Computed values

DFT (PBEsol) run on Rb2PdH4 (space group I4/mmm, tetragonal) finished: formation energy = -0.31 eV atom⁻¹
MACE-MPA-0 (machine-learned potential) run on Sr12Si3GeO4 (space group Pm, monoclinic) finished: formation energy = -1.41 eV atom⁻¹
r2SCAN+D3(BJ)-ATM run on BaRu2O6 (space group Pbam, orthorhombic) finished: formation energy = -1.57 eV atom⁻¹
HSE06 hybrid DFT run on CaMg4Pd2 (space group P4_2/mnm, tetragonal) (remark: doubtful: it includes the strain energy of another functional's geometry) finished: formation energy = -0.54 eV atom⁻¹